Simulation summary

[hybrid DFT (HSE06)] CdHfN₂ (P3m1): lattice constant a = 3.313 Å, lattice constant c = 5.726 Å, density = 9.727 g/cm³, mean distance to the nearest neighbour = 2.178 Å, mean distance from Cd to its 4 nearest neighbours = 2.292 Å
[DFT (r2SCAN)] AuZn2Ga, (110) film, about 7 Å thick, with Hf for the outermost Au: density of states within about 0.2 eV of the Fermi level = 0.487 states/eV per atom
[HISS] Nb3Mo13 (Pm-3m) (remark: doubtful): density of states within about 0.4 eV of the Fermi level = 0.335 states/eV per atom
[DFT (r2SCAN)] BaSr2CrF8 (P-1), (110) surface, 10.6 Å film: calculated band gap = 2.71 eV
[hybrid DFT (HSE06)] SnZr₃(001) (Cmcm), 10.3-Å-thick slab: work function = 4.08 eV
[PBEsol+D3(BJ)] BeLiN(001) (P2₁/c), 4.7-Å-thick slab: electron affinity = 3.85 eV
[DFT (r2SCAN)] As₅Ga₃In₃P (Cm), Zn(Ga) (site 2 of 3), 1 of 9 replaced: lattice constant a = 15.36 Å, lattice constant b = 4.098 Å, lattice constant c = 9.898 Å, mean distance from the doped site to its 4 nearest neighbours = 2.455 Å, change in volume per atom = -0.322 %
[rVV10] MgB2F8 (C2/m): calculated widest gap near the Fermi level = 7.851 eV, calculated gap between filled and empty levels = 7.851 eV
[DFT-LDA] Al₆CoNi₂Ru₃ (Amm2) (remark: doubtful): density of states within about 0.4 eV of the Fermi level = 0.468 states/eV per atom
[PET-OMat-S (machine-learned potential)] AlY₂(001) (Pnma), 14.1-Å-thick slab: surface energy = 1.14 J/m2
[DFT (r2SCAN)] N₇Ti₆Zr (I4/mmm), C(N) (site 1 of 4), x_C = 14.3%: density of states within about 0.4 eV of the Fermi level = 0.375 states/eV per atom
[MS1] Ga₂GeTe₄ (I4̄) (remark: doubtful): mean electron mass = 0.43 m_e
[DFT (r2SCAN)] O₆Ta₂V(100) (P4₂/mnm), 4.8-Å-thick slab (remark: not the ground state): ionization energy = 5.56 eV
[rev-vdW-DF2] HfTe₆TiZr (Cm), 2D sheet, 1-layer-thick film: energy of formation = -0.70 eV/atom
[DFT (r2SCAN)] Ba₃O₉Ta₂Ti (P3̄m1), V(Ta)⁰, periodic cell with 45 atoms: density of states within about 0.4 eV of the Fermi level = 0.150 states/eV per atom
[hybrid DFT (HSE06)] Pb₄S₂SeTe (C2), S(Se)⁰, periodic cell with 32 atoms: calculated widest gap near the Fermi level = 0.936 eV, calculated gap between filled and empty levels = 0.936 eV